[PBEsol+SOC] NdTe, (001) film, about 10 Å thick, with Mn for the outermost Nd: net magnetic moment = 2.18 μB/atom
[r²SCAN] Pt2WMoNbSi6 [Cm, #8]: density = 9.721 g/cm³, mean distance to the nearest neighbour = 2.501 Å, lattice constant a = 8.848 Å, lattice constant b = 3.323 Å, lattice constant c = 11.15 Å, β of the conventional cell = 103.9 °
[r²SCAN] Mg2HfZrRh4 [P4/mmm]: density of states within about 0.4 eV of the Fermi level = 0.282 states/eV per atom
[BLYP] Pt3Fe2(010) [Fdd2, #43], 9.7 Å thick layer (remark: doubtful: the cells may differ in a second way, such as a distortion that only some of them made, so their differences needn't come from the stated change): work function = 4.02 eV